Simulation summary

Compound; Symmetry; System; Theory; Remark; Result
B2 tin antimonide; -; -; vdW-DF-cx; doubtful; mean Fermi velocity 11.96 10⁵ m/s
hexagonal BaPtGe; P-6m2, hexagonal; with the lattice vectors of BaPtSb; TPSS; doubtful; mean Fermi velocity 3.500 10⁵ m/s
NbTiSi2; Cmmm; -; GGA-PBE; doubtful; mean Fermi velocity 4.215 10⁵ m/s
rhombohedral PbSn; R-3m, rhombohedral; CuPt-type input structure; r²SCAN; doubtful; "mean Fermi velocity 13.59 10⁵ m/s; energy relative to the P4/mmm structure -27.44 meV/atom"
GdScTe2; R-3m; +0.8% uniaxial strain along [1-100]; r²SCAN; -; "mean Fermi velocity 4.628 10⁵ m/s; largest spin moment on one atom 6.840 μB"
tetragonal HgSnS2; P4mm, tetragonal; -; GGA-PBEsol; -; mean Fermi velocity 8.172 10⁵ m/s
trigonal GaAlNSb; P3m1, trigonal; -; LAK; doubtful; mean Fermi velocity 8.636 10⁵ m/s
BiSi3; Im-3m; +2% biaxial strain in the (001) plane; r²SCAN; doubtful; mean Fermi velocity 9.277 10⁵ m/s